With r2SCAN, we obtain for SnI2 (tin(II) iodide) in C2/m a m_e* of 0.34 m_e. With r2SCAN, we obtain for Y3InSb4O16 in P2/c a m_e* of 0.51 m_e. Calculations on In3PS2 in P3m1 with r²SCAN+rVV10 yield a m_e* of 0.13 m_e. Calculations on alpha-bismuth monobromide in C2/m with r²SCAN+D4 yield a m_e* of 0.27 m_e. Calculations on MgBe2As2 in P-3m1 with r2SCAN yield a m_e* of 0.31 m_e. Calculations on Ge2TeI2 in R-3m with r2SCAN yield a m_e* of 0.60 m_e. With HSE06 with spin-orbit coupling where it matters, we obtain for AlSiTe3 in P-31m (carriers: electrons) a m_e* of 0.49 m_e. With r2SCAN, we obtain for Mg3In2N4 in C2 a m_e* of 0.16 m_e. Calculations on α-cadmium diphosphide with r2SCAN yield a m_e* of 0.66 m_e. Calculations on YAgS2 in R-3m with r2SCAN yield a m_e* of 1.15 m_e. With r²SCAN+rVV10, we obtain for CdSbSe2I in C2/m a m_e* of 0.34 m_e. Calculations on CsCl-type CsI in Pm-3m with r²SCAN+rVV10 yield a m_e* of 0.55 m_e. When CsI (Pm-3m) is measured, the electron mass is 0.42 m_e (CsCl type, band mass, not polaron mass).